First-principles data

AgH2OCl [Cmcm] by PBEsol => energy of formation -0.77 eV per atom
S5Sn4Zn [I4/mmm, no. 139] by BLYP => energy of formation -0.55 eV per atom
ordered CdTe0.5S0.5 [P4/mmm, no. 123] by r2SCAN => energy of formation -0.45 eV per atom
MnCoSi [F-43m] by MACE-MPA-0 (machine-learned potential) => energy of formation -0.12 eV per atom
Mo3N7Ti4 [C2/m, no. 12] by PET-OMAD-S (machine-learned potential) => energy of formation -1.29 eV per atom
AgNaO4Sc2 [C2/m, no. 12] by SevenNet-0 (machine-learned potential) => energy of formation -2.55 eV per atom
ordered PbS0.5Se0.25Te0.25 [I-4m2, no. 119] by r2SCAN => energy of formation -0.59 eV per atom
YScInN3 [Imm2] by PBE (remark: doubtful: it includes the strain energy of another functional's geometry) => energy of formation -1.10 eV per atom